Computed values

| crystal | method | remark | association energy for neutral pair from neutral constituents (positive means attraction) [eV] |
|---|---|---|---|
| Cl_Se + Cl_Se (top–bottom nearest neighbors) in WSe2 (2H, free-standing monolayer) | rev-vdW-DF2 | not checked against measurements | 0.76 |